Simulation summary

Formula, Space group, Method, Result
Pb2BiSbO8, Cmmm, r²SCAN, energy above the convex hull 56 meV atom⁻¹; E_coh per atom 3.95 eV atom⁻¹; crystal density 8.59 g/cm^3; ΔEf with SOC -1.092 eV atom⁻¹
Na2TlIrCl8, P2/m, r2SCAN+rVV10 shifted to the HSE06 gap, long-wavelength limit of the optical refractive index n∞ 2.06; electronic dielectric constant 4.23; refractive index at 589 nm 2.31; long-wavelength birefringence 0.342; refractive-index anisotropy at 589 nm 0.676; direct absorption onset at α = 1 μm⁻¹ 1.97 eV
CaZr2Zn3, P4/mmm, r²SCAN, reflectivity (450 nm) 51 %; reflectivity (550 nm) 52 %; reflectivity (633 nm) 51 %; reflectivity (650 nm) 51 %
Li₂Zr₂Ir₂SnGe, No. 115, r²SCAN, nearest-neighbour Li–Ge distance 2.70 Å; nearest-neighbour Li–Zr distance 2.70 Å; nearest-neighbour Zr–Ir distance 2.72 Å; nearest-neighbour Ir–Sn distance 2.78 Å
Hg₂PuF₈, No. 5, r²SCAN, density of states effective mass for electrons 13 m_e; Nc at 300 K 1.2e+21 cm⁻³; ΔE to next CB (same spin) 0.10 eV; opposite-spin CB edge relative to the overall CB minimum 0.56 eV; hole eff. mass 6.8 m_e; mdh* 7.4 m_e
C₃H₄EuN₄O₃, No. 14, HSE06, computed VBM–CBM gap 2.80 eV
C₁₀H₁₄O₅, No. 2, r2SCAN + SOC, Eg (r2SCAN+SOC) 3.35 eV
Sn₂GeTe₃, No. 164, r²SCAN, r2SCAN band gap before spin-orbit correction 0.12 eV
Sc₄NiAu₂Zn, No. 166, r²SCAN, average imaginary part of the interband relative permittivity (800–2500 nm) 23
Ni₂Pt₃Ag, No. 164, r²SCAN, Ni 3d PDOS per atom integrated over occupied states 8.7; barycentre of the filled part of the Ni 3d band referenced to the Fermi energy -2.31 eV; Pt 5d PDOS per atom integrated over occupied states 9.0; barycentre of the filled part of the Pt 5d band referenced to the Fermi energy -3.59 eV; Ag 4d PDOS per atom integrated over occupied states 9.8; barycentre of the filled part of the Ag 4d band referenced to the Fermi energy -4.83 eV
Hf2Fe2Al, Immm, r²SCAN, minimum Fe–Fe interatomic distance 2.24 Å; nearest-neighbour Fe–Al distance 2.49 Å; nearest-neighbour Hf–Fe distance 2.75 Å
Na₃PtIn₃O₈, No. 166, r2SCAN shifted to the HSE06 gap, direct absorption onset at α = 1 μm⁻¹ 4.14 eV; computed onset energy in excess of the band gap Eg 0.61 eV; direct absorption onset at α = 10 μm⁻¹ 5.16 eV; optical absorption coefficient for vertical transitions at a wavelength of 589 nm 0.00 per μm; maximum theoretical PV efficiency for a 0.5-micrometer-thick absorber (direct absorption only) 0.1 %